* SrPdIn4 (Cmcm): DFT-r2SCAN G-modulus 28.2 GPa, elastic modulus 72.4 GPa, Poisson's ratio ν 0.29, density 7.33 g/cc, bulk modulus B 56.0 GPa, universal anisotropy 0.51
* Cd₂V₂O₇ (C2/m, monoclinic): DFT-r2SCAN second-order elastic constant C46 3.6 GPa
* LaIr₃Si₂ (Imma, orthorhombic): DFT-r2SCAN ρλ figure of merit along the worst transport axis 42.2 ×10⁻¹⁶ Ω m²
* Zr₂Co₅AlB₂ (P4/mbm, tetragonal): DFT-r2SCAN size of the Al NMR quadrupolar coupling CQ 3.69 MHz, highest nuclear quadrupole resonance frequency of aluminum 1.11 MHz, B-site Vzz -0.16 ×10²¹ V/m², η of the EFG at B 0.99, size of the B NMR quadrupolar coupling CQ 0.158 MHz, highest nuclear quadrupole resonance frequency of boron 0.091 MHz